First-principles data

PBEsol predicts that La₂Mo₄O₁₅ (P2₁/c) ((001) biaxial strain, ε = +1%) has a lowest optical phonon frequency at Γ (imaginary shown as negative) of 35.89 cm⁻¹.
WC predicts that RbInP (C2/m) has a formation enthalpy of -0.39 eV atom⁻¹.
r²SCAN gives CdMgSeTe (R3m) a lowest optical phonon frequency at Γ (imaginary shown as negative) of 41.62 cm⁻¹.
PET-OMat-S (machine-learned potential) predicts that Ta2CrRu (P4/mmm) has a C44 of 81.02 GPa, a Poisson's ratio (Voigt–Reuss–Hill average) of 0.318, a longitudinal sound speed in the polycrystalline material of 5.140 km s⁻¹, an aggregate shear-wave velocity V_S of 2.653 km s⁻¹ and a θ_D from the mean sound velocity of 355.8 K.